Calculations on Sc$_{2}$AsSe [P6$_{3}$/mmc, no. 194] (on the lattice of Sc2AsTe) with HISS yield a near-Fermi-level density of states (DOS, window half-width ≈ 0.2 eV) of 0.461 states/eV per atom.
Calculations on TiMoRu$_{3}$Ir$_{3}$ [P4mm, no. 99] with HSEsol+SOC yield a near-Fermi-level density of states (DOS, window half-width ≈ 0.2 eV) of 0.642 states/eV per atom.
With r²SCAN, we obtain for MgYPdRh [F-43m] a near-Fermi-level density of states (DOS, window half-width ≈ 0.2 eV) of 0.456 states/eV per atom, a Fermi-surface average of v$_{F}$ of 4.789 10⁵ m/s, an intraband plasma frequency ω$_{p}$ (isotropic average) of 4.610 eV and a ρ × λ (directional average) of 12.71 10⁻¹⁶ Ω m².
Calculations on SrPtSb [P-6m2, no. 187] with LDA yield a near-Fermi-level density of states (DOS, window half-width ≈ 0.2 eV) of 0.476 states/eV per atom and a Fermi-surface average of v$_{F}$ of 6.226 10⁵ m/s.